crystal; system; method; remark; mass-weighted displacement ΔQ between the charge states (+2/+1) [amu^½ Å]; largest displacement of an atom between the charge states (+2/+1) [Å]
low quartz (O₂Si); sulfur at the oxygen position next to tin at the silicon position, net spin 0 μB at charge +2 and 1 μB at charge +1, in a metastable form at charge +2; DD-r2SCAN; "it has rearranged away from the named sites; one charge is never the lowest (negative U)"; 15.19; 1.05